DFT (r2SCAN) gives AlNi (Pm-3m, #221) ([100] tensile test at a constant confining pressure of 8 GPa, other stresses relaxed, stress and strain measured from the hydrostatically compressed state) (remark: past the first instability in r2SCAN) a bond length d of the most stretched Ni–Ni pair at a tensile strain of 55% of 4.373 Å, a bond length d of the most stretched Ni–Ni pair at a tensile strain of 57.5% of 4.444 Å, a bond length d of the most stretched Ni–Ni pair at a tensile strain of 60% of 4.514 Å, a bond length d of the most stretched Ni–Ni pair at a tensile strain of 62.5% of 4.585 Å, a bond length d of the most stretched Ni–Ni pair at a tensile strain of 65% of 4.655 Å and a bond length d of the most stretched Ni–Ni pair at a tensile strain of 67.5% of 4.726 Å.
DFT-PBEsol predicts that Ni (Fm-3m, #225) (stretched along [110], otherwise unconstrained) has a bond length d of the most stretched Ni–Ni pair at a tensile strain of 0% of 2.450 Å, a bond length d of the most stretched Ni–Ni pair at a tensile strain of 1% of 2.475 Å, a bond length d of the most stretched Ni–Ni pair at a tensile strain of 2.5% of 2.512 Å, a bond length d of the most stretched Ni–Ni pair at a tensile strain of 5% of 2.573 Å, a bond length d of the most stretched Ni–Ni pair at a tensile strain of 6.2% of 2.603 Å and a bond length d of the most stretched Ni–Ni pair at a tensile strain of 7.5% of 2.634 Å.
DFT (r2SCAN) gives NiSi (Pnma, #62) (MnP-type, b < a < c, uniaxial strain perpendicular to (100), transverse lattice vectors fixed) a bond length d of the most stretched Ni–Ni pair at a tensile strain of 0% of 2.644 Å, a bond length d of the most stretched Ni–Ni pair at a tensile strain of 1.2% of 2.673 Å, a bond length d of the most stretched Ni–Ni pair at a tensile strain of 3% of 2.718 Å, a bond length d of the most stretched Ni–Ni pair at a tensile strain of 6% of 2.793 Å, a bond length d of the most stretched Ni–Ni pair at a tensile strain of 9% of 2.868 Å and a bond length d of the most stretched Ni–Ni pair at a tensile strain of 12% of 2.942 Å.